We ran HSE on Na₂AsPS₄ [#1] and found that its computed band gap is 2.37 eV.

When Cu₃NbSe₃Te [#160] is calculated with DD-RSH-CAM, the computed band gap is 2.24 eV.

We ran HSE on TiNiCuAl [#186] and found that its computed band gap is 0.00 eV.

We ran r²SCAN on HfW3B4 [Pmm2] and found that its computed band gap is 0.00 eV.

When YScAg₄ [#12] (+1.5% biaxial strain in the (010) plane, other dimensions held) is calculated with GGA-PBEsol, the computed band gap is 0.00 eV.

We ran HSE on zinc-blende ZnS [#216] (+1% uniaxial strain along [110]) and found that its computed band gap is 3.35 eV. In the lab, unstrained ZnS (β, zincblende, F-43m) shows a band gap of 3.84 eV.

We ran optB88-vdW on SnPtS₄ [#164] (at 0.5 GPa) and found that its computed band gap is 0.72 eV.

We ran HSE on Ca₂SnO₄ [#11] (at 4 GPa) and found that its computed band gap is 4.21 eV. In the lab, Ca2SnO4 (Pbam) at ambient pressure shows a band gap of 5.05 eV.

We ran r²SCAN on MgPdGa [#187] and found that its computed band gap is 0.00 eV.

We ran HSE on Ba₂SrGa₂O₆ [#12] and found that its computed band gap is 4.13 eV.

When Ta₃Ru [#123] is calculated with HISS, the computed band gap is 0.00 eV.

We ran HSE06+D3(BJ) on BiY₃Se₆ [#6] and found that its computed band gap is 2.10 eV.

When Cs₂HgSiSe₄ [#121] is calculated with TASK, the computed band gap is 2.63 eV.

We ran DD-RSH-CAM+SOC on FrRb₂Br₃ [#164] and found that its computed band gap is 7.14 eV.

When CaCu₂SiSe₄ [#121] is calculated with GGA-PBEsol, the computed band gap is 1.06 eV.

When ZrPt₃S₈ [#164] is calculated with HSE06+D3(BJ), the computed band gap is 1.22 eV.

When Ba₂SrMg₂As₄ [#12] is calculated with HSE, the computed band gap is 0.50 eV.

We ran AM05 on TaNbAu [#129] and found that its computed band gap is 0.00 eV.

When orthorhombic CsPbBr₃ [#62] is calculated with DD-r2SCANH, the computed band gap is 4.78 eV.

When Mg2SnGeO6 [R3] is calculated with HSE, the computed band gap is 5.12 eV.

When V2GeSi3 [Amm2] (on the lattice of W2GeSi3) is calculated with HSE, the computed band gap is 0.00 eV.

We ran GGA-PBEsol on LaLuAg₂Cu₂Zn₆ [#44] (+1.6% biaxial strain in the (010) plane, other dimensions held) and found that its computed band gap is 0.00 eV.

We ran r²SCAN on NiCuAl₂ [#160] and found that its computed band gap is 0.00 eV.

We ran HISS on In₃S₂ [#12] and found that its computed band gap is 0.00 eV.